Task: estimate the transition-state theory with Eckart tunneling on PW6B95-D3(BJ)//ωB97X-D3(BJ) result for the gas-phase formation of SiHCl(CH3)2 and AlH2(CH3) from SiCl(CH3)3 and AlH3 via ligand exchange (remark: not checked against measurements).
Answer: log₁₀[k∞(100 °C)/(cm³ molec⁻¹ s⁻¹)] -25.8, log₁₀[k∞(200 °C)/(cm³ molec⁻¹ s⁻¹)] -23.3, log₁₀[k∞(300 °C)/(cm³ molec⁻¹ s⁻¹)] -21.6 and log₁₀[k∞(400 °C)/(cm³ molec⁻¹ s⁻¹)] -20.5

Q: What does transition-state theory with Eckart tunneling on PW6B95-D3(BJ)//ωB97X-D3(BJ) give for the protolytic elimination of HCl from WCl5 + HI to form WCl4I in the gas phase (remark: the same calculation in ωB97M-V missed its lab check on rates; strong spin-orbit coupling is left out)?
A: The log₁₀[k∞(100 °C)/(cm³ molec⁻¹ s⁻¹)] is -15.2, the log₁₀[k∞(200 °C)/(cm³ molec⁻¹ s⁻¹)] is -14.7, the log₁₀[k∞(300 °C)/(cm³ molec⁻¹ s⁻¹)] is -14.4 and the log₁₀[k∞(400 °C)/(cm³ molec⁻¹ s⁻¹)] is -14.1.

Q: What does transition-state theory with Eckart tunneling on r2SCAN-D4//ωB97X-D3(BJ) give for the gas-phase reaction H2O + SiF(OSiH3)3 → HF + Si(OH)(OSiH3)3 (second reactant: a molecular model of a fluoride; surface modeled: silica) (remark: not checked against measurements)?
A: The log₁₀[k∞(100 °C)/(cm³ molec⁻¹ s⁻¹)] is -28.2, the log₁₀[k∞(200 °C)/(cm³ molec⁻¹ s⁻¹)] is -25.2, the log₁₀[k∞(300 °C)/(cm³ molec⁻¹ s⁻¹)] is -23.2 and the log₁₀[k∞(400 °C)/(cm³ molec⁻¹ s⁻¹)] is -21.8.

Q: What does transition-state theory with Eckart tunneling on ωB97M-V//ωB97X-D3(BJ) give for the gas-phase oxidative addition of Si2H6 to [Rh(acac)(cod)] to give [Rh(SiH3)2(acac)(cod)] (acac: acetylacetonate, cod: 1,5-cyclooctadiene) (remark: this method missed its lab check on rates; may be far slower at low pressure)?
A: The log₁₀[k∞(100 °C)/(cm³ molec⁻¹ s⁻¹)] is -21.8, the log₁₀[k∞(200 °C)/(cm³ molec⁻¹ s⁻¹)] is -20.4, the log₁₀[k∞(300 °C)/(cm³ molec⁻¹ s⁻¹)] is -19.5 and the log₁₀[k∞(400 °C)/(cm³ molec⁻¹ s⁻¹)] is -18.8.

Task: estimate the transition-state theory with Eckart tunneling on PBE0-D3(BJ)//ωB97X-D3(BJ) result for the gas-phase silylation ScCp2Cl + SiH4 → Sc(SiH3)Cp2 + HCl (remark: not checked against measurements).
Answer: log₁₀[k∞(100 °C)/(cm³ molec⁻¹ s⁻¹)] -35.3, log₁₀[k∞(200 °C)/(cm³ molec⁻¹ s⁻¹)] -29.9, log₁₀[k∞(300 °C)/(cm³ molec⁻¹ s⁻¹)] -26.6 and log₁₀[k∞(400 °C)/(cm³ molec⁻¹ s⁻¹)] -24.4

Task: estimate the transition-state theory with Eckart tunneling on ωB97M-V//ωB97X-D3(BJ) result for the gas-phase reaction between CrO2Cl2 and atomic H yielding CrO2Cl and HCl by abstraction (remark: not checked against measurements).
Answer: log₁₀[k∞(100 °C)/(cm³ molec⁻¹ s⁻¹)] -13.0, log₁₀[k∞(200 °C)/(cm³ molec⁻¹ s⁻¹)] -12.4, log₁₀[k∞(300 °C)/(cm³ molec⁻¹ s⁻¹)] -12.0 and log₁₀[k∞(400 °C)/(cm³ molec⁻¹ s⁻¹)] -11.7

Task: estimate the transition-state theory with Eckart tunneling on PW6B95-D3(BJ)//ωB97X-D3(BJ) result for the protolytic elimination of C2H6 from Zn(C2H5)2 + N2H4 to form Zn(NH2NH)(C2H5) in the gas phase (remark: the same calculation in ωB97M-V missed its lab check on rates).
Answer: log₁₀[k∞(100 °C)/(cm³ molec⁻¹ s⁻¹)] -27.6, log₁₀[k∞(200 °C)/(cm³ molec⁻¹ s⁻¹)] -25.0, log₁₀[k∞(300 °C)/(cm³ molec⁻¹ s⁻¹)] -23.2 and log₁₀[k∞(400 °C)/(cm³ molec⁻¹ s⁻¹)] -21.8

Task: estimate the transition-state theory with Eckart tunneling on PW6B95-D3(BJ)//ωB97X-D3(BJ) result for the homogeneous gas reaction TiBr4 + CH3 → TiBr3 + CH3Br (abstraction route) (remark: not checked against measurements).
Answer: log₁₀[k∞(100 °C)/(cm³ molec⁻¹ s⁻¹)] -14.3, log₁₀[k∞(200 °C)/(cm³ molec⁻¹ s⁻¹)] -13.8, log₁₀[k∞(300 °C)/(cm³ molec⁻¹ s⁻¹)] -13.4 and log₁₀[k∞(400 °C)/(cm³ molec⁻¹ s⁻¹)] -13.1

Task: estimate the transition-state theory with Eckart tunneling on PBE0-D3(BJ)//ωB97X-D3(BJ) result for the gas-phase reaction SiCl3(CH2CH2CH3) + cyclo[NHSiH2NHSiH2] → SiCl2(CH2CH2CH3)(cyclo[NSiH2NHSiH2]) + HCl (second reactant: a molecular model of a silazane ring of two Si; surface modeled: silicon nitride) (remark: not checked against measurements; a structure keeps a stray imaginary mode; part of the path wasn't followed, so the barrier may be higher).
Answer: log₁₀[k∞(100 °C)/(cm³ molec⁻¹ s⁻¹)] -21.9, log₁₀[k∞(200 °C)/(cm³ molec⁻¹ s⁻¹)] -20.7, log₁₀[k∞(300 °C)/(cm³ molec⁻¹ s⁻¹)] -19.9 and log₁₀[k∞(400 °C)/(cm³ molec⁻¹ s⁻¹)] -19.3

Task: estimate the transition-state theory with Eckart tunneling on PBE0-D3(BJ)//ωB97X-D3(BJ) result for the gas-phase reaction SiCl(CH3)3 + Si(OH)(OSiH3)3 → Si(OH)(CH3)3 + SiCl(OSiH3)3 (second reactant: a molecular model of a lone silanol; surface modeled: silica) (remark: not checked against measurements; a lower saddle may exist).
Answer: log₁₀[k∞(100 °C)/(cm³ molec⁻¹ s⁻¹)] -31.3, log₁₀[k∞(200 °C)/(cm³ molec⁻¹ s⁻¹)] -28.3, log₁₀[k∞(300 °C)/(cm³ molec⁻¹ s⁻¹)] -26.4 and log₁₀[k∞(400 °C)/(cm³ molec⁻¹ s⁻¹)] -24.9

Task: estimate the transition-state theory with Eckart tunneling on CCSD(T)//ωB97X-D3(BJ) result for the protolytic elimination of HI from HfI4 + N2H4 to form Hf(NH2NH)I3 in the gas phase (remark: the same calculation in ωB97M-V missed its lab check on rates; its basis overbinds saddles with such heavy atoms, so the barrier is probably too low).
Answer: log₁₀[k∞(100 °C)/(cm³ molec⁻¹ s⁻¹)] -13.0, log₁₀[k∞(200 °C)/(cm³ molec⁻¹ s⁻¹)] -13.1, log₁₀[k∞(300 °C)/(cm³ molec⁻¹ s⁻¹)] -13.2 and log₁₀[k∞(400 °C)/(cm³ molec⁻¹ s⁻¹)] -13.2

Task: estimate the transition-state theory with Eckart tunneling on r2SCAN-D4//ωB97X-D3(BJ) result for the gas-phase reaction Al(CH3CH(CH3)O)(CH3)2 + SiH3OSiOSiH3 → Al(Si(CH3)(OSiH3)2)(CH3CH(CH3)O)(CH3) (second reactant: a molecular model of a twofold Si, which is a silylene; surface modeled: silica) (remark: not checked against measurements; overstated, as the saddle lies below the reactants).
Answer: log₁₀[k∞(100 °C)/(cm³ molec⁻¹ s⁻¹)] -10.1, log₁₀[k∞(200 °C)/(cm³ molec⁻¹ s⁻¹)] -11.4, log₁₀[k∞(300 °C)/(cm³ molec⁻¹ s⁻¹)] -12.3 and log₁₀[k∞(400 °C)/(cm³ molec⁻¹ s⁻¹)] -12.9

Task: estimate the transition-state theory with Eckart tunneling on r2SCAN-D4//ωB97X-D3(BJ) result for the gas-phase formation of InH(CH3)2 and SiHCl2CH3 from In(CH3)3 and SiH2Cl2 via ligand exchange (remark: not checked against measurements).
Answer: log₁₀[k∞(100 °C)/(cm³ molec⁻¹ s⁻¹)] -25.5, log₁₀[k∞(200 °C)/(cm³ molec⁻¹ s⁻¹)] -23.4, log₁₀[k∞(300 °C)/(cm³ molec⁻¹ s⁻¹)] -22.1 and log₁₀[k∞(400 °C)/(cm³ molec⁻¹ s⁻¹)] -21.1

Task: estimate the transition-state theory with Eckart tunneling on PBE0-D3(BJ)//ωB97X-D3(BJ) result for the gas-phase reaction SiCl3(CH2CH2CH3) + Si(OH)(CH3)(OSiH3)2 → Si(CH3)(OSiH3)2(OSiCl2(CH2CH2CH3)) + HCl (second reactant: a molecular model of a silanol beside a methyl; surface modeled: a low-k organosilicate) (remark: not checked against measurements; part of the path wasn't followed, so the barrier may be higher).
Answer: log₁₀[k∞(100 °C)/(cm³ molec⁻¹ s⁻¹)] -24.2, log₁₀[k∞(200 °C)/(cm³ molec⁻¹ s⁻¹)] -22.8, log₁₀[k∞(300 °C)/(cm³ molec⁻¹ s⁻¹)] -21.9 and log₁₀[k∞(400 °C)/(cm³ molec⁻¹ s⁻¹)] -21.2

Task: estimate the transition-state theory with Eckart tunneling on PW6B95-D3(BJ)//ωB97X-D3(BJ) result for the gas-phase addition MoO2Br2 + H2 → Mo(OH)2Br2 (remark: not checked against measurements; needs a change of spin, so may be far slower; may be far slower at low pressure; a path in another spin may be far faster).
Answer: log10 of the HPL rate coefficient (cm³ molecule⁻¹ s⁻¹) on the singlet PES at 100 °C -39.6, log10 of the HPL rate coefficient (cm³ molecule⁻¹ s⁻¹) on the singlet PES at 200 °C -34.9, log10 of the HPL rate coefficient (cm³ molecule⁻¹ s⁻¹) on the singlet PES at 300 °C -31.2 and log10 of the HPL rate coefficient (cm³ molecule⁻¹ s⁻¹) on the singlet PES at 400 °C -28.5

Task: estimate the transition-state theory with Eckart tunneling on PW6B95-D3(BJ)//ωB97X-D3(BJ) (ωB97X-V for some structures) result for the gas-phase reaction MoO2Br2 + Si(NH2)4 → MoO(NHSi(NH2)3)(OH)Br2 (second reactant: a molecular model of an amino group; surface modeled: silicon nitride) (remark: not checked against measurements; another of the model's groups binds in the highest saddle, which may lie too low).
Answer: log₁₀[k∞(100 °C)/(cm³ molec⁻¹ s⁻¹)] -22.8, log₁₀[k∞(200 °C)/(cm³ molec⁻¹ s⁻¹)] -21.4, log₁₀[k∞(300 °C)/(cm³ molec⁻¹ s⁻¹)] -20.4 and log₁₀[k∞(400 °C)/(cm³ molec⁻¹ s⁻¹)] -19.7

Task: estimate the transition-state theory with Eckart tunneling on PBE0-D3(BJ)//ωB97X-D3(BJ) result for the gas-phase abstraction GaF3 + SiH3 → GaF2 + SiH3F (remark: overstated, as the saddle lies below the reactants).
Answer: log₁₀[k∞(100 °C)/(cm³ molec⁻¹ s⁻¹)] -9.4, log₁₀[k∞(200 °C)/(cm³ molec⁻¹ s⁻¹)] -9.4, log₁₀[k∞(300 °C)/(cm³ molec⁻¹ s⁻¹)] -9.6 and log₁₀[k∞(400 °C)/(cm³ molec⁻¹ s⁻¹)] -9.9

Task: estimate the transition-state theory with Eckart tunneling on CCSD(T)//ωB97X-D3(BJ) result for the formation of atomic Cu and CH3I from CuI and CH3 by gas-phase abstraction (remark: not checked against measurements; its basis overbinds saddles with such heavy atoms, so the barrier is probably too low).
Answer: log₁₀[k∞(100 °C)/(cm³ molec⁻¹ s⁻¹)] -17.2, log₁₀[k∞(200 °C)/(cm³ molec⁻¹ s⁻¹)] -16.2, log₁₀[k∞(300 °C)/(cm³ molec⁻¹ s⁻¹)] -15.6 and log₁₀[k∞(400 °C)/(cm³ molec⁻¹ s⁻¹)] -15.1

Q: What does transition-state theory with Eckart tunneling on ωB97M-V//ωB97X-D3(BJ) give for the gas-phase reaction between SiHCl3 and atomic Cl yielding SiCl3 and HCl by abstraction (remark: overstated, as the saddle lies below the reactants)?
A: The log₁₀[k∞(100 °C)/(cm³ molec⁻¹ s⁻¹)] is -11.1, the log₁₀[k∞(200 °C)/(cm³ molec⁻¹ s⁻¹)] is -11.1, the log₁₀[k∞(300 °C)/(cm³ molec⁻¹ s⁻¹)] is -11.1 and the log₁₀[k∞(400 °C)/(cm³ molec⁻¹ s⁻¹)] is -11.1.

Q: What does transition-state theory with Eckart tunneling on ωB97M-V//ωB97X-D3(BJ) give for the addition channel of the gas-phase MoO2Cl2 + Si2H6 reaction leading to MoO(SiH3O)(SiH3)Cl2 (remark: not checked against measurements; may be far slower at low pressure)?
A: The log₁₀[k∞(100 °C)/(cm³ molec⁻¹ s⁻¹)] is -32.9, the log₁₀[k∞(200 °C)/(cm³ molec⁻¹ s⁻¹)] is -29.1, the log₁₀[k∞(300 °C)/(cm³ molec⁻¹ s⁻¹)] is -26.6 and the log₁₀[k∞(400 °C)/(cm³ molec⁻¹ s⁻¹)] is -24.8.

Q: What does transition-state theory with Eckart tunneling on PW6B95-D3(BJ)//ωB97X-D3(BJ) (ωB97X-V for some structures) give for the formation of W(SiH3)2(CO)5 from W(CO)5 and Si2H6 by gas-phase oxidative addition (remark: the same calculation in ωB97M-V missed its lab check on rates; overstated, as the saddle lies below the reactants; may be far slower at low pressure)?
A: The log₁₀[k∞(100 °C)/(cm³ molec⁻¹ s⁻¹)] is -10.8, the log₁₀[k∞(200 °C)/(cm³ molec⁻¹ s⁻¹)] is -11.5, the log₁₀[k∞(300 °C)/(cm³ molec⁻¹ s⁻¹)] is -11.9 and the log₁₀[k∞(400 °C)/(cm³ molec⁻¹ s⁻¹)] is -12.2.

Task: estimate the transition-state theory with Eckart tunneling on PBE0-D3(BJ)//ωB97X-D3(BJ) result for the gas-phase reaction Mo(MeCp)(CO)(NO) + B(OH)(OSiH3)2 → MoH(OB(OSiH3)2)(MeCp)(CO)(NO) (second reactant: a molecular model of boron's hydroxyl; surface modeled: silica) (remark: not checked against measurements).
Answer: log₁₀[k∞(100 °C)/(cm³ molec⁻¹ s⁻¹)] -13.9, log₁₀[k∞(200 °C)/(cm³ molec⁻¹ s⁻¹)] -14.4, log₁₀[k∞(300 °C)/(cm³ molec⁻¹ s⁻¹)] -14.7 and log₁₀[k∞(400 °C)/(cm³ molec⁻¹ s⁻¹)] -14.9

Task: estimate the transition-state theory with Eckart tunneling on r2SCAN-D4//ωB97X-D3(BJ) result for the protolytic elimination of HBr from TiBr4 + H2O2 to form Ti(OOH)Br3 in the gas phase (remark: the same calculation in ωB97M-V missed its lab check on rates).
Answer: log₁₀[k∞(100 °C)/(cm³ molec⁻¹ s⁻¹)] -14.4, log₁₀[k∞(200 °C)/(cm³ molec⁻¹ s⁻¹)] -14.4, log₁₀[k∞(300 °C)/(cm³ molec⁻¹ s⁻¹)] -14.3 and log₁₀[k∞(400 °C)/(cm³ molec⁻¹ s⁻¹)] -14.2

Task: estimate the transition-state theory with Eckart tunneling on r2SCAN-D4//ωB97X-D3(BJ) result for the gas-phase ligand exchange Cu(dmap)2 + SiH2Cl2 → Cu(dmap)Cl + SiH2ClOCH(CH2N(CH3)2)(CH3) (dmap: 1-dimethylamino-2-propoxide) (remark: not checked against measurements; overstated, as the saddle lies below the reactants).
Answer: log₁₀[k∞(100 °C)/(cm³ molec⁻¹ s⁻¹)] -10.8, log₁₀[k∞(200 °C)/(cm³ molec⁻¹ s⁻¹)] -11.9, log₁₀[k∞(300 °C)/(cm³ molec⁻¹ s⁻¹)] -12.7 and log₁₀[k∞(400 °C)/(cm³ molec⁻¹ s⁻¹)] -13.1

Task: estimate the transition-state theory with Eckart tunneling on ωB97M-V//ωB97X-D3(BJ) result for the gas-phase silylation reaction HfCl4 + SiH2Cl2 → Hf(SiHCl2)Cl3 + HCl (remark: not checked against measurements).
Answer: log₁₀[k∞(100 °C)/(cm³ molec⁻¹ s⁻¹)] -41.9, log₁₀[k∞(200 °C)/(cm³ molec⁻¹ s⁻¹)] -36.0, log₁₀[k∞(300 °C)/(cm³ molec⁻¹ s⁻¹)] -32.2 and log₁₀[k∞(400 °C)/(cm³ molec⁻¹ s⁻¹)] -29.5

Q: What does transition-state theory with Eckart tunneling on PBE0-D3(BJ)//ωB97X-D3(BJ) give for the gas-phase reaction between In(CH3)3 and atomic H yielding In(CH2)(CH3)2 and H2 by abstraction?
A: The log₁₀[k∞(100 °C)/(cm³ molec⁻¹ s⁻¹)] is -13.3, the log₁₀[k∞(200 °C)/(cm³ molec⁻¹ s⁻¹)] is -12.7, the log₁₀[k∞(300 °C)/(cm³ molec⁻¹ s⁻¹)] is -12.3 and the log₁₀[k∞(400 °C)/(cm³ molec⁻¹ s⁻¹)] is -12.0.

Q: What does transition-state theory with Eckart tunneling on r2SCAN-D4//ωB97X-D3(BJ) give for the gas-phase silylation reaction AlH(CH3)2 + SiH2Cl2 → Al(SiHCl2)(CH3)2 + H2 (remark: not checked against measurements)?
A: The log₁₀[k∞(100 °C)/(cm³ molec⁻¹ s⁻¹)] is -24.9, the log₁₀[k∞(200 °C)/(cm³ molec⁻¹ s⁻¹)] is -22.8, the log₁₀[k∞(300 °C)/(cm³ molec⁻¹ s⁻¹)] is -21.3 and the log₁₀[k∞(400 °C)/(cm³ molec⁻¹ s⁻¹)] is -20.3.

Task: estimate the transition-state theory with Eckart tunneling on PBE0-D3(BJ)//ωB97X-D3(BJ) result for the gas-phase formation of BHCl2 and SiH3Cl from BCl3 and SiH4 via ligand exchange (remark: not checked against measurements).
Answer: log₁₀[k∞(100 °C)/(cm³ molec⁻¹ s⁻¹)] -25.3, log₁₀[k∞(200 °C)/(cm³ molec⁻¹ s⁻¹)] -22.6, log₁₀[k∞(300 °C)/(cm³ molec⁻¹ s⁻¹)] -20.9 and log₁₀[k∞(400 °C)/(cm³ molec⁻¹ s⁻¹)] -19.6

Task: estimate the transition-state theory with Eckart tunneling on ωB97M-V//ωB97X-D3(BJ) result for the gas-phase ligand exchange SnCl4 + Si2H6 → SnHCl3 + SiH3SiH2Cl (remark: not checked against measurements).
Answer: log₁₀[k∞(100 °C)/(cm³ molec⁻¹ s⁻¹)] -32.1, log₁₀[k∞(200 °C)/(cm³ molec⁻¹ s⁻¹)] -28.2, log₁₀[k∞(300 °C)/(cm³ molec⁻¹ s⁻¹)] -25.7 and log₁₀[k∞(400 °C)/(cm³ molec⁻¹ s⁻¹)] -23.9

Q: What does transition-state theory with Eckart tunneling on ωB97M-V//ωB97X-D3(BJ) give for the gas-phase formation of SiH2Cl2 and BH2Cl from SiHCl3 and BH3 via ligand exchange (remark: not checked against measurements)?
A: The log₁₀[k∞(100 °C)/(cm³ molec⁻¹ s⁻¹)] is -21.0, the log₁₀[k∞(200 °C)/(cm³ molec⁻¹ s⁻¹)] is -19.3, the log₁₀[k∞(300 °C)/(cm³ molec⁻¹ s⁻¹)] is -18.2 and the log₁₀[k∞(400 °C)/(cm³ molec⁻¹ s⁻¹)] is -17.4.

Task: estimate the transition-state theory with Eckart tunneling on r2SCAN-D4//ωB97X-D3(BJ) result for the gas-phase reaction Si(CH3)2(N(CH3)2)2 + SiF(OSiH3)3 → SiF(CH3)2(N(CH3)2) + Si(OSiH3)3(N(CH3)2) (second reactant: a molecular model of a fluoride; surface modeled: silica) (remark: not checked against measurements).
Answer: log₁₀[k∞(100 °C)/(cm³ molec⁻¹ s⁻¹)] -27.8, log₁₀[k∞(200 °C)/(cm³ molec⁻¹ s⁻¹)] -25.7, log₁₀[k∞(300 °C)/(cm³ molec⁻¹ s⁻¹)] -24.3 and log₁₀[k∞(400 °C)/(cm³ molec⁻¹ s⁻¹)] -23.3

Q: What does transition-state theory with Eckart tunneling on PBE0-D3(BJ)//ωB97X-D3(BJ) give for the gas-phase silylation reaction AlH(CH3)2 + SiH4 → Al(SiH3)(CH3)2 + H2 (remark: not checked against measurements)?
A: The log₁₀[k∞(100 °C)/(cm³ molec⁻¹ s⁻¹)] is -24.0, the log₁₀[k∞(200 °C)/(cm³ molec⁻¹ s⁻¹)] is -21.7, the log₁₀[k∞(300 °C)/(cm³ molec⁻¹ s⁻¹)] is -20.2 and the log₁₀[k∞(400 °C)/(cm³ molec⁻¹ s⁻¹)] is -19.0.